First-principles data

Within HSE06 on r2SCAN geometries, an O atom (of a hydroxyl; neighbours Ga at 1.92 Å (which has 4 O), Zn at 2.17 Å (4 O), In at 2.19 Å (6 O); H at 0.989 Å; 0.99 Å from the defect) at interstitial H (charge +1; as a hydroxyl; nearest metals Ga at 2.4 Å, Zn at 2.6 Å, Ga at 2.6 Å, In at 2.7 Å and In at 2.7 Å) in non-crystalline InGaZnO4 formed by cooling at 270 kelvin per picosecond (remark: such values missed their lab check; a learned potential made the glass) is found to have a ¹⁷O NMR quadrupolar coupling parameter C_Q of -4.38 MHz and an EFG tensor asymmetry of 0.61.